DFT results

formula  symmetry  functional  volume [Å³/atom]
Sc2Zr2Ta7C9  P-1  DFT (r2SCAN)  13